DFT results

We ran HSE06 on the (101) Nb5Cr4Fe surface [#123] (6.0 Å thick film) and found that its theoretical band gap Eg is 0.00 eV.